Computed values

DFT-PBEsol run on CdCo3O4 (Cm) (remark: not the ground state) finished: average distance from the Co site to its 4 nearest neighbors = 1.940 Å
DFT-PBEsol run on CdCo4O5 (Cm) finished: average distance from the Co site to its 4 nearest neighbors = 1.914 Å
DFT-PBEsol run on Mg3Co5O8 (Pm) (remark: not the ground state) finished: average distance from the Co site to its 4 nearest neighbors = 1.952 Å
DFT-PBEsol run on SrCaCo4As4 (C2/m) finished: average distance from the Co site to its 4 nearest neighbors = 2.304 Å